First-principles data

When Zn$_2$Si$_2$SbP$_3$ [C2] is calculated with r2SCAN meta-GGA, the lattice contribution to the thermal conductivity along a at 300 K (Boltzmann transport, r2SCAN functional) is 19.50 W/(m·K), the b-axis lattice thermal conductivity at 300 K from the Boltzmann transport equation with r2SCAN is 16.58 W/(m·K), the lattice thermal conductivity along the c axis at 300 K (BTE, r2SCAN) is 19.88 W/(m·K), the Λ at κ$_{cum}$/κ$_L$ = 0.5 (r2SCAN phonon BTE, 300 K) is 395.2 nm, the κ$_L$ (avg., isotopically pure, 300 K, r2SCAN-BTE) is 19.43 W/(m·K) and the four-phonon contribution to the total scattering rate of heat-carrying phonons at 300 K (BTE, r2SCAN) is 6.1 %.

We ran r2SCAN+rVV10 on InSb$_3$Te$_6$ [P2$_1$/m] and found that its lattice contribution to the thermal conductivity along a at 300 K (Boltzmann transport, r2SCAN functional) is 0.32 W/(m·K), its b-axis lattice thermal conductivity at 300 K from the Boltzmann transport equation with r2SCAN is 1.00 W/(m·K), its lattice thermal conductivity along the c axis at 300 K (BTE, r2SCAN) is 0.44 W/(m·K), its Λ at κ$_{cum}$/κ$_L$ = 0.5 (r2SCAN phonon BTE, 300 K) is 9.7 nm, its κ$_L$ (avg., isotopically pure, 300 K, r2SCAN-BTE) is 0.56 W/(m·K) and its four-phonon contribution to the total scattering rate of heat-carrying phonons at 300 K (BTE, r2SCAN) is 12.7 %.

We ran r2SCAN meta-GGA on AgSbTeO$_6$ [P$\bar{3}$1c] and found that its lattice contribution to the thermal conductivity along a at 300 K (Boltzmann transport, r2SCAN functional) is 5.67 W/(m·K), its b-axis lattice thermal conductivity at 300 K from the Boltzmann transport equation with r2SCAN is 5.67 W/(m·K), its lattice thermal conductivity along the c axis at 300 K (BTE, r2SCAN) is 1.11 W/(m·K), its Λ at κ$_{cum}$/κ$_L$ = 0.5 (r2SCAN phonon BTE, 300 K) is 7.8 nm, its κ$_L$ (avg., isotopically pure, 300 K, r2SCAN-BTE) is 4.20 W/(m·K) and its four-phonon contribution to the total scattering rate of heat-carrying phonons at 300 K (BTE, r2SCAN) is 17.8 %.

When MgHgTe$_2$ [P$\bar{4}$m2] is calculated with r2SCAN+rVV10, the lattice contribution to the thermal conductivity along a at 300 K (Boltzmann transport, r2SCAN functional) is 1.30 W/(m·K), the b-axis lattice thermal conductivity at 300 K from the Boltzmann transport equation with r2SCAN is 1.30 W/(m·K), the lattice thermal conductivity along the c axis at 300 K (BTE, r2SCAN) is 0.88 W/(m·K), the Λ at κ$_{cum}$/κ$_L$ = 0.5 (r2SCAN phonon BTE, 300 K) is 10.6 nm, the κ$_L$ (avg., isotopically pure, 300 K, r2SCAN-BTE) is 1.17 W/(m·K) and the four-phonon contribution to the total scattering rate of heat-carrying phonons at 300 K (BTE, r2SCAN) is 37.7 %.